Simulation summary

With HSE06-D3(BJ)//r²SCAN+rVV10, we obtain for tricarbonyl(trimethylenemethane)ruthenium adsorbed on a full inhibitor layer of butanethiol (bound by BuSH → C4H9S* + H*; 0.7 per nm²) on dried amorphous SiO2, with strained, exposed Si and 1.4 free OH per nm² (1.45 nm² cell) (remark: not checked against measurements; one patch of a glass that a learned potential made; the slab has a lower form) a molecular adsorption energy (negative if bound) of -0.73 eV.
With transition-state theory on r²SCAN+rVV10, we obtain for the reaction Ru(PhEt)* + H2 → Ru(PhEt)(H2) (which leaves the surface, with the co-reactant's H-H bond parted) on amorphous Si3N4 with 4.3 NH2 and 4.3 NH per nm², carrying the product of Ru(PhEt)(Et-chd) → Ru(PhEt)* + Et-chd (1.16 nm² cell, gas at 10 Pa) (remark: not checked against measurements; a higher saddle may lie on the way; a lower path may exist; a spin crossing wasn't calculated; a structure isn't fully relaxed; an upper limit; includes a rearrangement of the surface; its edge-sharing tetrahedra may be unusually reactive; its electronic state is in doubt; one patch of a glass that a learned potential made; the final products' energy is unknown; the precursor's own reaction is doubtful; the reference surface relaxed to a lower form; the slab has a lower form; the surface rearranged as it relaxed) a log10 of the net rate per site in s⁻¹, ignoring competing reactions (150 °C) of -1.5, a log10 of the net rate per site in s⁻¹, ignoring competing reactions (250 °C) of -0.6, a log10 of the net rate per site in s⁻¹, ignoring competing reactions (350 °C) of 0.1 and a log10 of the net rate per site in s⁻¹, ignoring competing reactions (450 °C) of 0.5.
With transition-state theory on ωB97M-V//r²SCAN+rVV10, we obtain for the reaction [C2H5O]* + Hf(MeCp)2Me(OMe) → Me* + [C2H5O]Hf(MeCp)2(OMe) (Hf(MeCp)2Me(OMe) = methoxo(methyl)bis(methylcyclopentadienyl)hafnium) at a full inhibitor layer of ethanol (bound by EtOH + OH* → C2H5O* + H2O; 5.9 per nm²) on amorphous HfO2 with 6.7×10¹⁴ OH/cm² (1.19 nm² periodic slab, gas held at 10 Pa) (remark: not checked against measurements; a higher saddle may lie on the way; one patch of a glass that a learned potential made; with estimated vibrations) a log10 of the rate constant of the reaction from the adsorbed state in s⁻¹ (250 °C) of -23.1.
With r²SCAN+rVV10, we obtain for an inhibitor layer of pinacolborane (bound by HBpin → HBpin*) on clean TiN(100) (lateral cell area: 1.78 nm²) (remark: this method missed its lab check on layers' densities and losses; its electronic state is in doubt) a saturation coverage (until sites run out or further molecules gain over 0.5 eV less than the first) of 2.2 molecules per nm².